transition-state theory on ωB97M-V//r²SCAN+rVV10 run on model SiOCH: methylated a-SiO2, 2.8 Si-CH3 nm⁻², 1.4 OH nm⁻², trimethylaluminium adsorbed, 1.45 nm² cell (remark: not checked against measurements; one patch of a glass that a learned potential made; the slab may have a lower form) finished: Arrhenius activation energy of molecular desorption at 250 °C = 0.89 eV, log10 of the molecular desorption rate constant in s⁻¹ at 150 °C = 7.3, log10 of the molecular desorption rate constant in s⁻¹ at 250 °C = 9.3, log10 of the molecular desorption rate constant in s⁻¹ at 350 °C = 10.7, log10 of the molecular desorption rate constant in s⁻¹ at 450 °C = 11.6